{"compound": "VCl2·2H2O", "space_group": "C2/m, No. 12", "method": "r2SCAN+U+rVV10 shifted to the HSE06 gap", "direct optical absorption onset E_onset at 1 μm⁻¹ [eV]": 5.18, "calculated excess of the optical onset over the energy gap [eV]": 1.00, "direct optical absorption onset E_onset at 10 μm⁻¹ [eV]": 5.72, "direct absorption coefficient at 589 nm [per μm]": 0.00, "limiting efficiency of a 0.5-micrometre-thick solar cell based on the direct absorption spectrum [%]": 0.0}
{"compound": "bismuth magnesium oxide BiMgO3", "space_group": "P2_1/c, No. 14", "method": "r2SCAN + SOC", "valence-band spin splitting Δv [meV]": 0.00, "spin-splitting coefficient αVB [eV Å]": 0.00, "spin splitting of the conduction band [meV]": 0.00, "CB spin-splitting coefficient α [eV Å]": 0.00}
{"compound": "Fr5AuO2Te", "space_group": "P4/mmm, No. 123", "method": "HSE06", "calculated min. direct gap [eV]": 1.83, "calculated band gap in the presence of spin-orbit coupling [eV]": 1.75, "calculated direct band gap with SOC [eV]": 1.79}
{"compound": "Y2W2Ge2C", "space_group": "C2/m, No. 12", "method": "r2SCAN", "Y 4d PDOS at EF (states/eV/Y atom)": 0.25, "W 5d PDOS at EF (states/eV/W atom)": 0.47, "Ge 4s PDOS at EF (states/eV/Ge atom)": 0.010, "Ge 4p PDOS at EF (states/eV/Ge atom)": 0.076, "C 2p PDOS at EF (states/eV/C atom)": 0.059}
{"compound": "tantalum oxide Ta2O5", "space_group": "Cm, No. 8", "method": "r2SCAN", "G [GPa]": 78.6, "Young modulus [GPa]": 200, "Poisson's ratio ν": 0.27, "mass per unit volume [g/cc]": 8.20, "B [GPa]": 146, "elastic anisotropy (universal index)": 0.54, "measured": "Ta2O5 (phase not stated): shear modulus 58 GPa (effective C44 of textured sputtered film, surface acoustic waves), Young's modulus 116 GPa (film, ion-beam sputtered, 150 nm on fused silica, nanoindentation continuous stiffness), Poisson's ratio 0.23 (deposited film), density 8.2 g/cm³ (printed as specific gravity)"}
{"compound": "Co-Pt compound Co8Pt3", "space_group": "C2/m, No. 12", "method": "r2SCAN", "mean Bader basin volume V_Bader of Co [Å³]": 10.4, "mean Bader basin volume V_Bader of Pt [Å³]": 17.1}
{"compound": "MgIn2Ga4", "space_group": "Cmmm", "method": "r2SCAN", "small-sphere absorption in water over the 400–700 nm range [μm²/μm³]": 4.2, "small-sphere absorption in water over the 700–1350 nm range [μm²/μm³]": 1.1}
{"compound": "SrNiPd2In4", "space_group": "R-3m", "method": "r2SCAN", "⟨q_Bader⟩(Sr) [e]": 1.38, "⟨q_Bader⟩(Ni) [e]": -0.31, "⟨q_Bader⟩(Pd) [e]": -0.83, "⟨q_Bader⟩(In) [e]": 0.15}